Computed values

WIr5Al4 in P4/mmm, tetragonal; PBEsol; ΔHf -0.78 eV/atom